Calculated properties

PBEsol gives SrMgBiH (R-3m, no. 166) a density ρ of 5.16 g/cm^3.